Calculations on O8Ru3Ti (P2/m) with GGA-PBEsol yield a DOS within ~0.4 eV of EF of 0.652 states/eV per atom. Calculations on a neutral Ru-on-Ge antisite (site 1 of 2) in BaLaRu2Ge2 (P4mm) (24-atom cell, from the pure elements) with PET-OMAD-S (machine-learned potential) yield an E_f of 3.0 eV. With HSE, we obtain for the (010) surface of CsF5Rb4 (C2/m) (4.0 Å thick film) an electron affinity χ of 0.7 eV. With PET-OMat-S (machine-learned potential), we obtain for a neutral Fe vacancy in UFeSi (Pnma) (24-atom cell, from the pure elements) an E_f of 1.6 eV. Calculations on the (001) surface of AuRb3Sn4 (Pmmn) (13.1 Å thick film) with SevenNet-0 (machine-learned potential) yield a surface energy γ of 0.2 J m-2. With SevenNet-0 (machine-learned potential), we obtain for the (110) surface of PdZn8 (I4/mmm) (11.5 Å thick film) a surface energy γ of 0.8 J m-2. Calculations on Ag3Pt5 (Cmmm) with HSEsol yield a DOS within ~0.4 eV of EF of 0.588 states/eV per atom. Calculations on Cd4HgS3Se2 (Imm2) with HSE yield a cell volume per atom of 27 A^3/atom. Calculations on a silver dopant on a copper site in Cu2GeMgTe4 (I-42m) (1 out of 10) with AM05 (remark: doubtful: it includes the strain energy of another functional's geometry) yield a substitution energy of 0.1 eV. Calculations on the neutral tungsten vacancy (site 3 of 3) in Se7TaTeW3 (P3m1) (48 atoms/cell) with rev-vdW-DF2 yield a DOS within ~0.4 eV of EF of 0.451 states/eV per atom. With optB88-vdW, we obtain for CGe7 (P-43m) a DOS within ~0.4 eV of EF of 0.099 states/eV per atom. Calculations on Hg substituting for Al (next to 10 Al and 2 Ta) in TaAl7 (Fm-3m) (1 in 56) with r²SCAN+SOC yield a DOS within ~0.4 eV of EF of 0.574 states/eV per atom. Calculations on CoCu2Ni (C2/m) with GGA-PBEsol yield a calculated bandgap of 0.0 eV. With GGA-PBEsol, we obtain for the (10-10) surface of BaCrS3 (P6_3/mmc) (22.8 Å thick film) a DOS within ~0.2 eV of EF of 0.664 states/eV per atom, a spin polarization P close to the Fermi level of 67.78 % and a largest atomic spin magnetic moment of 1.737 μ_B. With GGA-PBEsol, we obtain for GeLa2Ni2Si (P-6m2) a cell volume per atom of 20 A^3/atom. Calculations on an antimony dopant on a silicon site (site 1 of 3) in Ni3PtSi4Y2 (P-4m2) (1 out of 16) with r²SCAN yield a lattice parameter a of 3.997 Å, a c of 9.667 Å, a ⟨d⟩ from the doped site to its 4 NNs of 2.425 Å and a change in average atomic volume of 1.785 %.